Calculated properties

germania (#141); hybrid DFT (HSE06); D_calc 5.618 g/cm3; mean NN distance 1.867 Å; lattice parameter a 3.698 Å; unit cell dimension c 9.044 Å; shortest Ge–X distance (X any atom) 1.867 Å [experimental value: GeO2 (amorphous): density 3.63 g/cm³ (290 K)]
Sr₂UCdO₆ (#225); DFT (PBEsol); mean atomic volume 15.3 A^3/atom